First-principles data

Within ωB97M-V//r²SCAN+rVV10, the reaction Zn* + THF(g) → Zn(THF)* at a top Zn atom (originally bonded to 5 F) on ZnF$_{2}$(110) slab (lateral cell area of 1.65 nm²) (remark: not checked against measurements) is found to have a reaction energy of the ligand uptake step of -1.48 eV.